Crystal; Space group; System; Method; Result
LaRhSi2; P21/m; neutral Si vacancy (6-fold site), 32-atom cell; HSE06; mean density of states in a window of roughly ±0.4 eV centred on E_F 0.330 states/eV per atom
Hf₃Zr₃CN₅; Pmm2; neutral point defect Oᵢ, supercell size: 24 atoms; HSE06; mean density of states in a window of roughly ±0.4 eV centred on E_F 0.199 states/eV per atom
Ni₇Si; Fm3̄m; point defect Ge_Si, site fraction 1/4; rVV10; "mean density of states in a window of roughly ±0.4 eV centred on E_F 1.289 states/eV per atom; net spin magnetization integrated over the cell 10.48 μB; maximum spin magnetic moment on a single atom 0.582 μB"
Ba2Mg4In3Ga; C222; Sn substituting for In (4-fold site), 1 in 9; PBEsol; mean density of states in a window of roughly ±0.4 eV centred on E_F 0.605 states/eV per atom
SrCuAs; P6̄m2; -; HSE06; mean density of states in a window of roughly ±0.4 eV centred on E_F 0.095 states/eV per atom
Hf₃Zr₃In; P6₃/m; point defect Ti_Zr, site fraction 1/12; r2SCAN; mean density of states in a window of roughly ±0.4 eV centred on E_F 0.947 states/eV per atom
Rh₅Ge₂Si; Pbam; point defect In_Si, site fraction 1/4; r2SCAN; mean density of states in a window of roughly ±0.4 eV centred on E_F 0.512 states/eV per atom
Ba2Pd4CuSn3; P-4m2; Sr substituting for Ba, 1 in 8; HSE06; mean density of states in a window of roughly ±0.4 eV centred on E_F 0.468 states/eV per atom
Ti₃Ir₄In; P4/mmm; neutral point defect V_Ti (site 2 of 3), supercell size: 32 atoms; HSE06; mean density of states in a window of roughly ±0.4 eV centred on E_F 0.317 states/eV per atom
ordered Ge₀.₅Si₃.₅C; R3m; neutral point defect V_Si (site 2 of 7), supercell size: 30 atoms; HSE06; mean density of states in a window of roughly ±0.4 eV centred on E_F 0.129 states/eV per atom
Al₈C₃N₄; R3̄m; point defect Be_Al (next to 3 C), site fraction 1/24; OFR2; mean density of states in a window of roughly ±0.4 eV centred on E_F 0.116 states/eV per atom
Mg₁₄GaSn; P4/mmm; neutral point defect V_Mg (site 5 of 5), supercell size: 32 atoms; r2SCAN-L; mean density of states in a window of roughly ±0.4 eV centred on E_F 0.409 states/eV per atom
RhP3; Im-3; -; HSE06; mean density of states in a window of roughly ±0.4 eV centred on E_F 0.099 states/eV per atom
TiNb₂Al₂; P4/mbm; point defect Hf_Ti, site fraction 1/6; HSE06; mean density of states in a window of roughly ±0.4 eV centred on E_F 0.512 states/eV per atom
Co2Ge; P4/nmm; neutral B interstitial, 24-atom cell; r2SCAN; "mean density of states in a window of roughly ±0.4 eV centred on E_F 0.754 states/eV per atom; spin polarization near E_F -45.58 %; net spin magnetization integrated over the cell 14.91 μB; maximum spin magnetic moment on a single atom 1.655 μB"
9R-BaRuO3; R-3m; Pt substituting for Ru (site 1 of 2), 1 in 6; r2SCAN; mean density of states in a window of roughly ±0.4 eV centred on E_F 0.562 states/eV per atom